Formula  Symmetry  System  Method  Remark  Result
Ni6 Se1 Sn1 Te1 (100)  I4mm  5.6 Å film  HSEsol  doubtful: the cells may differ in a second way, such as a distortion that only some of them made, so their differences needn't come from the stated change  density of electronic states g(E) within roughly 0.2 eV on either side of the Fermi level 0.308 states/eV per atom
A15 V₃Si  Pm3̄n  substitutional Ru impurity at the vanadium site, 1 in 24  OFR2  -  density of electronic states g(E) within roughly 0.4 eV on either side of the Fermi level 1.115 states/eV per atom
As1 Bi3 Ir4 S4  R3  -  PET-OMAD-S (machine-learned potential)  -  average volume per atom 18.5 Å³ per atom
intermetallic SrCu₄Sn₂ (101)  I4/mcm  11.2 Å film  PBEsol  -  density of electronic states g(E) within roughly 0.2 eV on either side of the Fermi level 0.383 states/eV per atom
Cr2Co  I4/mmm  (101) surface, 9.4 Å film  LDA  -  density of electronic states g(E) within roughly 0.2 eV on either side of the Fermi level 1.298 states/eV per atom
Ta5VMo4  P4/mmm  (110) surface, 9.0 Å film  HSE06  -  work function 4.75 eV
intermetallic HfRuCoAl  F4̄3m  substitutional Ga impurity at the Al site, 1 in 8  rev-vdW-DF2  -  density of electronic states g(E) within roughly 0.4 eV on either side of the Fermi level 0.230 states/eV per atom
NiAgCu4Al2  R3m  (11-20) surface, 4.1 Å film  r2SCAN  -  mean NN distance 2.433 Å; film thickness t from the outermost nuclear positions 2.542 Å; minimum nearest-neighbour distance 2.333 Å
intermetallic CrRhNi₆  P6̄m2  substitutional Pd impurity at the Ni site (site 1 of 2), 1 in 18  r2SCAN  -  density of electronic states g(E) within roughly 0.4 eV on either side of the Fermi level 1.192 states/eV per atom; spin polarisation of the electronic states near the Fermi level -17.79 %; total spin magnetic moment of the cell 23.3 μ_B; max. atomic spin moment m_s 2.939 μ_B
chromium carbide (Cr₂₃C₆)  Fm3̄m  substitutional N impurity at the C site, 1 in 6  SCAN  -  density of electronic states g(E) within roughly 0.4 eV on either side of the Fermi level 0.795 states/eV per atom
iridium palladium silicide (IrPdSi₂)  P2₁/m  (110) surface plane, 8.8 Å film  PET-OMat-S (machine-learned potential)  -  E_surf 1.67 J/m2
4H-Ge  -  substitutional W atom (site 2 of 2), 1 in 32  HSE06  -  calculated largest spacing between adjacent energy levels near the Fermi level 0.438 eV; calculated HOMO-LUMO energy gap ΔE_HL 0.438 eV; total spin magnetic moment of the cell 2 μ_B; max. atomic spin moment m_s 1.349 μ_B
ruthenium zinc silicide (RuZn₂Si)  P6₃/mmc  (101̄0) surface plane, 3.4 Å film  BEEF-vdW  doubtful  density of electronic states g(E) within roughly 0.2 eV on either side of the Fermi level 0.424 states/eV per atom
Mo3 S2 Se3 Te1  Cm  two-dimensional (2D) nanosheet, 1 layer  rVV10  -  cleavage energy 0.48 J/m2
Ge1 Si1 Sn2 (100)  Ama2  8.5 Å film, hydrogen-capped  HISS  doubtful: this k-mesh is coarse for a metal  EA 3.35 eV
Mg5LaY2  I4/mmm  -  PBEsol  -  density of electronic states g(E) within roughly 0.4 eV on either side of the Fermi level 0.810 states/eV per atom